Computed values

* wurtzite AlN [P63mc], Mg on Al's site next to a vacancy of N, charge -1, spin 1/2, about Cs symmetry, nucleus: Al with 3 N at 1.90 Å, with the most spin: HSE06 net spin on the atom (in its Voronoi cell) 0.276 electrons, net s spin on the atom (in its PAW sphere) 0.045 electrons, net p spin on the atom (in its PAW sphere) 0.066 electrons, net d spin on the atom (in its PAW sphere) 0.005 electrons
* hydroxylated α-cristobalite SiO2(101) (single silanols, 4.9 OH/nm²), band of the symmetric N-C stretch of CH3 bonded to N (2 modes per cell) at the reacting site after the step O-H* + HfCp(NMe2)3 → O-Hf(C5H5)(NMe2)2* + HNMe2, 1.6 nm² per periodic cell: rev-vdW-DF2 (remark: not checked against measurements; the product may have lower forms) infrared intensity (per cell, field normal to the surface) 27 km/mol
* m-hafnia, Tc incorporated on the Hf sublattice, charge -1, spin 1, about C1 symmetry, nucleus: Tc with 6 O at 2.00 to 2.23 Å, part of the defect and with the most spin: PBEsol on HSE06 geometries net spin on the atom (in its Voronoi cell) 1.613 electrons
* (10-10) surface of β-Si3N4 bearing 4.5 NH2 and 4.5 NH per square nanometer, band of the antisymmetric N-H stretch of hydrogen-bonded NH2 bonded to Si (6 modes per cell) at the reacting site before the step N-H* + HfCl4 → N-HfCl3* + HCl, 1.3 nm² per periodic cell: r2SCAN+rVV10 mean length of the stretching bonds 1.015 Å, Cartesian force constant between the bond's two atoms (along the bond) 40.3 eV/Å²
* aqueous equilibrium [Ag(H2O)4]⁺ + C10H12N2O8⁴⁻ ⇌ [Ag(C10H12N2O8)(H2O)]³⁻ + 3 H2O, ligand, in any protonation state: ethylenediaminetetraacetate: PBE0-D3(BJ)/SMD//B3LYP-D4 with 12 explicit outer waters (remark: the same calculation in ωB97M-V/SMD missed its lab check; the method's mean absolute error on like measurements is 3.3 log units) log10 of the binding constant at 25 °C 17.0
* gallium antimonide, vanadium incorporated on the Ga sublattice, most stable geometry for each charge state: HSE06 (remark: not checked against measurements) transition level above the valence band top at a hydrostatic volume change of -1.5% (0/-1) 0.557 eV, transition level above the valence band top at a hydrostatic volume change of +1.5% (0/-1) 0.537 eV, transition level above the valence band top at -2% biaxial strain in the (001) plane in the most favourable orientation (0/-1) 0.455 eV, transition level above the valence band top at +2% biaxial strain in the (001) plane in the most favourable orientation (0/-1) 0.346 eV, transition level above the valence band top at -1% strain under uniaxial stress along [110] in the most favourable orientation (0/-1) 0.478 eV, transition level above the valence band top at +1% strain under uniaxial stress along [110] in the most favourable orientation (0/-1) 0.476 eV
* gallium(III) nitride, defect pair of the F interstitial and Mn incorporated on the Ga sublattice, charge +1, spin 1, about Cs symmetry, nucleus: Ga with 4 N at 1.93 to 2.01 Å, 3.24 Å from the atom with the most spin, mean of 2 alike: DD-PBE0 on HSE06 geometries (remark: may be spin-contaminated; the isotropic part lacks core polarization) isotropic ⁶⁹Ga hyperfine coupling a 27.6 MHz, axial ⁶⁹Ga hyperfine coupling b (A∥ = a + 2b) 1.92 MHz
* Ta4N5 [I4/m, No. 87], one O atom captured by the Ta monovacancy, O at Ta vacancy, 3 Ta and 1 N neighbours, host N displaced off lattice sites, vacancy formation included, O from H2O releasing H2, elemental Ta reference: r2SCAN (remark: not checked against measurements) solution energy (without zero-point energy) 4.33 eV, solution energy (with zero-point energy) 4.11 eV
* polar Pca2₁ orthorhombic ZrO2, in-plane lattice fixed to the polar phase's (011) plane at -1% biaxial strain, most stable orientation of this phase: r2SCAN (remark: not checked against measurements) calculated band gap 4.43 eV
* bare (111)-oriented platinum surface, ordered monolayer of C6H6O (R-OH → RO* + ½ H2, R = phenyl): optB88-vdW on rev-vdW-DF2 geometries (remark: this kind of calculation missed its lab check) packing density with the lowest energy per molecule (out of 3.75, 4.28 and 5) 3.75 molecules/nm²
* Ru(0001) with 1.0×10¹⁴ cm⁻² I adsorbed on the terrace, etch step *RuI + *I → RuI2(g) (the Ru is an adatom, and takes I from the terrace), 1.01 nm² slab cell: r2SCAN+rVV10 (remark: the initial surface has a lower form) zero-point correction to the activation barrier -0.01 eV
* the gas-phase protolysis AlH(CH3)2 + CH3CH2OH → AlH(CH3CH2O)(CH3) + CH4: transition-state theory with Eckart tunneling on ωB97M-V//ωB97X-D3(BJ) (remark: this method missed its lab check on rates; overstated, as the saddle lies below the reactants) log10 of the reaction probability per collision (100 °C, high-pressure limit) -3.0, log10 of the reaction probability per collision (200 °C, high-pressure limit) -3.6, log10 of the reaction probability per collision (300 °C, high-pressure limit) -3.9, log10 of the reaction probability per collision (400 °C, high-pressure limit) -4.2
* pre-reaction complex of the gas-phase ligand exchange Zr(C2H5)F3 + Zn(C2H5)2 → Zr(C2H5)2F2 + Zn(C2H5)F, S = 0: PBE0-D3(BJ)//ωB97X-D3(BJ) (remark: not checked against measurements) enthalpy at 298 K relative to the separated reactants -15.0 kJ/mol
* P vacancy point defect near the junction of GaAs(001) and In0.5Ga0.5P lattice-coherent with it in the plane, 6.3 Å deep in In0.5Ga0.5P from interface 1, site coordinated by 2 Ga and 2 In: r2SCAN (remark: one site in one model; shallow levels aren't counted) stable charge with the Fermi level at the VBM of GaAs 1 e, stable charge with the Fermi level at the CBM of GaAs -1 e
* cobalt [P63/mmc, No. 194], step edge parallel to [1-210] (vicinal tilt toward (10-10)) between (10-11) terraces, monolayer-high step on the unreconstructed (30-32) vicinal surface, 12.5 Å wide terraces with closely spaced top two planes, PBEsol minimum-energy edge termination with 8-fold coordinated Co as its least coordinated atom: LDA on rescaled PBEsol geometries (remark: such dipoles came out smaller than the few measured ones) step dipole moment per period (positive if it lowers the work function) 0.040 D
* bare RuO2(110), ordered monolayer of the phosphonic acid C4H11O3P (R-PO(OH)2 → RPO3H* + H*, R = butyl, H* on a surface anion), 2.55 molecules per nm², 1 per cell: BEEF-vdW on rev-vdW-DF2 geometries (remark: this kind of calculation missed its lab check; r2SCAN+rVV10's magnetism here may be an artefact; such changes were mostly too negative; without spin, though the layer may be magnetic) change in work function on coating -0.65 eV
* regular Si-Si bond with added H and NH2 near the interface of nitrided SiO2 on Si(001), z = 1.2 Å into Si, with z = 0 at interface 1: HSE06 (remark: one site in one model; a metastable level; a lower structure may be missing; this method missed its lab check) transition level above valence band of Si (+2/+1) 0.25 eV
* amorphous multicomponent oxide with In, Ga and Zn cations in a mole ratio of 3:1:1, O atom (bonded to 1 In, 1 Ga and 1 Zn; 2.40 Å from the defect) at an O vacancy holding two H (charge +2; as one H on metal and a hydroxyl; the missing O was bonded to 1 In and 2 Ga; nearest metals Ga at 1.9 Å, Ga at 2.2 Å, In at 2.8 Å, In at 3.4 Å and In at 3.5 Å): HSE06 on r2SCAN geometries (remark: such values missed their lab check; a learned potential made the glass) quadrupole coupling C_Q of ¹⁷O 3.93 MHz
* amorphous In-Zn oxide (In:Zn = 1:2), H atom (of a hydroxyl; nearest O at 0.993 and 1.74 Å; its O has Zn at 2.07 Å (which has 5 O), In at 2.25 Å (5 O), In at 2.26 Å (4 O)) at interstitial H (charge -1; as a hydroxyl; nearest metals Zn at 2.4 Å, Zn at 2.4 Å, Zn at 2.4 Å, Zn at 2.4 Å and In at 2.5 Å): r2SCAN (remark: such values missed their lab check, which had only other elements; a learned potential made the glass; it may ionize in a larger cell; metals trap two of the electrons, and in HSE06 such forms are almost never as stable as charge +1) quadrupole coupling C_Q of ²H 0.208 MHz, field-gradient asymmetry η 0.01
* bixbyite yttria, Sn incorporated on the Y sublattice, charge -2, spin 1/2, on the Y site with 6 O at a mean 2.28 Å, about C3 symmetry, nucleus: O with 3 Y at 2.18 to 2.29 Å and 1 Sn at 2.39 Å, 2.39 Å from the atom with the most spin, mean of 3 alike: DD-PBE0 on HSE06 geometries (remark: this charge is never the stable one) isotropic ¹⁷O hyperfine coupling a 0.16 MHz, axial ¹⁷O hyperfine coupling b (A∥ = a + 2b) -3.55 MHz, quadrupole coupling eQVzz/h of ¹⁷O -1.64 MHz, net spin on the atom (in its Voronoi cell) 0.031 electrons
* gaseous Co(CO)(NO)(NMe3), name: carbonyl(nitrosyl)(trimethylamine)cobalt: G0W0@ωB97X-D3(BJ)//ωB97X-D3(BJ) (remark: not checked against measurements; spin-contaminated) binding energy of occupied level 13 (counted from the highest, with levels of like energy grouped) 13.6 eV, binding energy of occupied level 14 (counted from the highest, with levels of like energy grouped) 13.8 eV, binding energy of occupied level 15 (counted from the highest, with levels of like energy grouped) 14.0 eV, binding energy of occupied level 16 (counted from the highest, with levels of like energy grouped) 14.3 eV, binding energy of occupied level 17 (counted from the highest, with levels of like energy grouped) 14.6 eV, binding energy of occupied level 18 (counted from the highest, with levels of like energy grouped) 14.8 eV
* hydroxylated α-Al2O3(0001) with 15.3 bridging OH/nm², reaction W(CO)6 → W(CO)5* + CO (neutral ligand's displacement), in-plane supercell area 1.37 nm²: transition-state theory on HSE06-D3(BJ)//r2SCAN+rVV10 (remark: not checked against measurements; a lower path may exist) log10 of the rate of crossing the barrier in s⁻¹ (from the gas at 1 Torr, per free site, 100 °C) -13.1, log10 of the rate of crossing the barrier in s⁻¹ (from the gas at 1 Torr, per free site, 200 °C) -10.1, log10 of the rate of crossing the barrier in s⁻¹ (from the gas at 1 Torr, per free site, 300 °C) -8.1, log10 of the rate of crossing the barrier in s⁻¹ (from the gas at 1 Torr, per free site, 400 °C) -6.7, log10 of the rate constant of crossing the barrier in s⁻¹ (from the adsorbed state, 100 °C) -7.9, log10 of the rate constant of crossing the barrier in s⁻¹ (from the adsorbed state, 200 °C) -3.4
* lattice diffusion of O in Al: RPBE (remark: the same calculation in r2SCAN missed its lab check) energy of the substitutional O above the most stable state of O there 0.50 eV, energy of the interstitial O above the most stable state of O there 0.00 eV
* one Si atom on free-standing monolayer h-BN with a six-atom hole (one ring) whose 6 rim atoms each carry one H, where it lands: HSE06-D3(BJ) on r2SCAN+rVV10 geometries calculated gap between the filled and empty levels at Γ (in a periodic sheet of 72 atoms) 3.04 eV